Q: What does r²SCAN give for a periodically ordered alloy containing 1 Sc_Ga per 6 Ga lattice sites in GaN (P6_3mc) (wurtzite phase, neutral Ga5ScN6 cell with P31m symmetry, under uniaxial tensile stress in the [0001] direction)?
A: The transverse strain (perpendicular to the load and to [2-1-10], at 13.9% tensile strain) is -2.1 %, the transverse strain (perpendicular to the load and to [2-1-10], at 14.5% tensile strain) is -2.1 %, the transverse strain (perpendicular to the load and to [2-1-10], at 15% tensile strain) is -2.1 %, the transverse strain (perpendicular to the load and to [2-1-10], at 15.3% tensile strain) is -2.1 %, the transverse strain (perpendicular to the load and to [2-1-10], at 15.6% tensile strain) is -2.1 % and the transverse strain (perpendicular to the load and to [2-1-10], at 16.2% tensile strain) is -1.9 %.

Task: estimate the r²SCAN result for BaTiO3 (P4mm) (tetragonal perovskite structure, in tension along [100], other stresses relaxed) (remark: in r2SCAN the structure is unstable, or nearly so, even before it's strained).
Answer: transverse strain (along [010], at 15% tensile strain) -2.8 %, transverse strain (along [010], at 17.5% tensile strain) -3.2 %, transverse strain (along [010], at 20% tensile strain) -3.5 %, transverse strain (along [010], at 22.5% tensile strain) -3.8 %, transverse strain (along [010], at 25% tensile strain) -4.0 % and transverse strain (along [010], at 27.5% tensile strain) -4.2 %

Task: estimate the r²SCAN result for Al (Fm-3m) (in compression along [111], other stresses relaxed) (remark: past the first instability in r2SCAN).
Answer: transverse strain (along [1-10], at 14% compressive strain) 7.6 %, transverse strain (along [1-10], at 15% compressive strain) 8.8 % and transverse strain (along [1-10], at 16% compressive strain) 10.2 %

Task: estimate the r²SCAN result for Si (Fd-3m) (under uniaxial compression along [110], all other stress components relaxed).
Answer: transverse strain (perpendicular to the load and to [001], at 0.8% compressive strain) 0.0 %, transverse strain (perpendicular to the load and to [001], at 2% compressive strain) 0.1 %, transverse strain (perpendicular to the load and to [001], at 4% compressive strain) 0.3 %, transverse strain (perpendicular to the load and to [001], at 6% compressive strain) 0.5 %, transverse strain (perpendicular to the load and to [001], at 8% compressive strain) 0.6 % and transverse strain (perpendicular to the load and to [001], at 10% compressive strain) 0.9 %

Task: estimate the r²SCAN result for a periodically ordered alloy containing 1 Si_Ge per 2 Ge lattice sites in Ge (Fd-3m) (charge-neutral GeSi cell with F-43m symmetry, under [111] uniaxial tensile stress, remaining stresses zero).
Answer: transverse strain (perpendicular to the load and to [1-10], at 15% tensile strain) -1.2 %, transverse strain (perpendicular to the load and to [1-10], at 17.5% tensile strain) -1.3 %, transverse strain (perpendicular to the load and to [1-10], at 20% tensile strain) -1.4 % and transverse strain (perpendicular to the load and to [1-10], at 22.5% tensile strain) -1.3 %

Task: estimate the r²SCAN result for HfO2 (P2_1/c) (baddeleyite cell with a < b < c and monoclinic angle 100°, compressed in the [100] direction, free to deform laterally and in shear).
Answer: transverse strain (perpendicular to the load and to [010], at 12% compressive strain) 1.9 % and transverse strain (perpendicular to the load and to [010], at 14% compressive strain) 2.7 %

Q: What does r²SCAN give for RuAl (Pm-3m) (under uniaxial compression along [100], all other stress components relaxed) (remark: past the first instability in r2SCAN)?
A: The transverse strain (along [010], at 18% compressive strain) is 7.4 % and the transverse strain (along [010], at 19% compressive strain) is 8.5 %.

Task: estimate the r²SCAN result for NiSi (Pnma) (MnP structure, setting with c > a > b, under uniaxial compressive stress along [001]).
Answer: transverse strain (along [100], at 0.8% compressive strain) -0.1 %, transverse strain (along [100], at 2% compressive strain) -0.2 %, transverse strain (along [100], at 4% compressive strain) -0.3 %, transverse strain (along [100], at 6% compressive strain) -0.2 %, transverse strain (along [100], at 8% compressive strain) -0.1 % and transverse strain (along [100], at 9% compressive strain) -0.2 %

Q: What does r²SCAN give for ZnO (P6_3mc) (wurtzite, uniaxial tension along [10-10], all other stress components relaxed)?
A: The transverse strain (along [-12-10], at 13.8% tensile strain) is -4.1 %, the transverse strain (along [-12-10], at 14.5% tensile strain) is -3.9 % and the transverse strain (along [-12-10], at 15% tensile strain) is -3.4 %.

Task: estimate the r²SCAN result for SiO2 (P3_121) (low-quartz structure, tension ∥ [10-10], all other σij = 0) (remark: past the peak, where the crystal may have given way).
Answer: transverse strain (perpendicular to the load and to [-12-10], at 45% tensile strain) -21.1 %

Task: estimate the r²SCAN result for Rh (Fm-3m) (constant hydrostatic P = 4 GPa, tension ∥ [100], other σij relaxed, σ and ε referenced to the state under P alone) (remark: run without spin, though a magnetic state lies lower at the highest stress; past the first instability in r2SCAN).
Answer: transverse strain (along [010], at 12.5% tensile strain) -3.1 %, transverse strain (along [010], at 15% tensile strain) -3.6 %, transverse strain (along [010], at 17.5% tensile strain) -4.2 %, transverse strain (along [010], at 20% tensile strain) -4.8 %, transverse strain (along [010], at 22.5% tensile strain) -5.2 % and transverse strain (along [010], at 25% tensile strain) -5.6 %

Q: What does r²SCAN give for RuSi (Pm-3m) (under [100] uniaxial tensile stress)?
A: The transverse strain (along [010], at 1% tensile strain) is -0.2 %, the transverse strain (along [010], at 2.5% tensile strain) is -0.5 %, the transverse strain (along [010], at 5% tensile strain) is -1.0 % and the transverse strain (along [010], at 7.5% tensile strain) is -1.6 %.

Q: What does r²SCAN give for a periodically ordered alloy containing 1 C_Al per 8 Al lattice sites in AlN (P6_3mc) (wurtzite phase, neutral Al7CN8 cell with P3m1 symmetry, under uniaxial tensile stress in the [0001] direction) (remark: run without spin, though a magnetic state lies lower at the highest stress)?
A: The transverse strain (along [2-1-10], at 8.4% tensile strain) is -1.3 %.

Task: estimate the r²SCAN result for C (Fd-3m) (in compression along [100], other stresses relaxed).
Answer: transverse strain (perpendicular to the load and to [010], at 24% compressive strain) 7.3 %, transverse strain (perpendicular to the load and to [010], at 26% compressive strain) 8.6 %, transverse strain (perpendicular to the load and to [010], at 28% compressive strain) 10.0 % and transverse strain (perpendicular to the load and to [010], at 30% compressive strain) 11.5 %

Q: What does r²SCAN give for a periodically ordered alloy containing 1 Al_Ga per 4 Ga lattice sites in GaAs (F-43m) (charge-neutral Ga3AlAs4 cell with P-43m symmetry, under [111] uniaxial tensile stress, remaining stresses zero)?
A: The transverse strain (along [1-10], at 1% tensile strain) is -0.2 %, the transverse strain (along [1-10], at 2.5% tensile strain) is -0.4 %, the transverse strain (along [1-10], at 5% tensile strain) is -0.8 %, the transverse strain (along [1-10], at 7.5% tensile strain) is -1.0 %, the transverse strain (along [1-10], at 10% tensile strain) is -1.2 % and the transverse strain (along [1-10], at 12.5% tensile strain) is -1.4 %.

Task: estimate the r²SCAN result for Cu (Fm-3m) (under [100] uniaxial tensile stress).
Answer: transverse strain (along [010], at 1% tensile strain) -0.4 %, transverse strain (along [010], at 2.5% tensile strain) -1.0 %, transverse strain (along [010], at 5% tensile strain) -1.8 % and transverse strain (along [010], at 7.5% tensile strain) -2.6 %

Task: estimate the r²SCAN result for Mo (Im-3m) (under a constant hydrostatic pressure of 8 GPa, in tension along [100], other stresses relaxed, stress and strain counted from the hydrostatic state).
Answer: transverse strain (along [010], at 1% tensile strain) -0.3 %, transverse strain (along [010], at 2.5% tensile strain) -0.6 %, transverse strain (along [010], at 5% tensile strain) -1.2 %, transverse strain (along [010], at 7.5% tensile strain) -1.9 %, transverse strain (along [010], at 10% tensile strain) -2.5 % and transverse strain (along [010], at 12.5% tensile strain) -3.3 %

Q: What does r²SCAN give for InP (F-43m) (under a constant hydrostatic pressure of 4 GPa, in tension along [100], other stresses relaxed, stress and strain counted from the hydrostatic state)?
A: The transverse strain (perpendicular to the load and to [010], at 1% tensile strain) is -0.4 %, the transverse strain (perpendicular to the load and to [010], at 2.5% tensile strain) is -0.9 %, the transverse strain (perpendicular to the load and to [010], at 5% tensile strain) is -1.8 %, the transverse strain (perpendicular to the load and to [010], at 7.5% tensile strain) is -2.7 %, the transverse strain (perpendicular to the load and to [010], at 10% tensile strain) is -3.4 % and the transverse strain (perpendicular to the load and to [010], at 12.5% tensile strain) is -4.2 %.

Q: What does r²SCAN give for TiN (Fm-3m) (under [210] uniaxial tensile stress) (remark: past the first instability in r2SCAN)?
A: The transverse strain (along [001], at 12.5% tensile strain) is -2.0 %, the transverse strain (along [001], at 15% tensile strain) is -2.3 %, the transverse strain (along [001], at 17.5% tensile strain) is -2.6 % and the transverse strain (along [001], at 20% tensile strain) is -2.9 %.

Q: What does r²SCAN give for NiAl (Pm-3m) (constant hydrostatic P = 4 GPa, tension ∥ [111], other σij relaxed, σ and ε referenced to the state under P alone)?
A: The transverse strain (along [1-10], at 1% tensile strain) is -0.2 %, the transverse strain (along [1-10], at 2.5% tensile strain) is -0.5 %, the transverse strain (along [1-10], at 5% tensile strain) is -1.0 %, the transverse strain (along [1-10], at 7.5% tensile strain) is -1.5 %, the transverse strain (along [1-10], at 10% tensile strain) is -2.0 % and the transverse strain (along [1-10], at 12.5% tensile strain) is -2.5 %.

Task: estimate the r²SCAN result for SiC (P63mc) (4H polytype, in compression along [10-10], other stresses relaxed).
Answer: transverse strain (perpendicular to the load and to [-12-10], at 19% compressive strain) -1.1 % and transverse strain (perpendicular to the load and to [-12-10], at 20% compressive strain) -1.5 %

Task: estimate the r²SCAN result for AuAl2 (Fm-3m) (CaF2-type, under uniaxial tensile stress along [100]).
Answer: transverse strain (along [010], at 15% tensile strain) -5.2 %

Q: What does r²SCAN give for Ru (Fm-3m) (under [111] uniaxial tensile stress) (remark: past the first instability in r2SCAN)?
A: The transverse strain (along [1-10], at 20% tensile strain) is -2.7 %, the transverse strain (along [1-10], at 22.5% tensile strain) is -3.0 % and the transverse strain (along [1-10], at 25% tensile strain) is -3.3 %.

Q: What does r²SCAN give for MgO (Fm-3m) (under [100] uniaxial tensile stress) (remark: past the first instability in r2SCAN)?
A: The transverse strain (perpendicular to the load and to [010], at 12.5% tensile strain) is -2.2 %, the transverse strain (perpendicular to the load and to [010], at 15% tensile strain) is -2.5 %, the transverse strain (perpendicular to the load and to [010], at 17.5% tensile strain) is -2.8 %, the transverse strain (perpendicular to the load and to [010], at 20% tensile strain) is -3.1 % and the transverse strain (perpendicular to the load and to [010], at 22.5% tensile strain) is -3.4 %.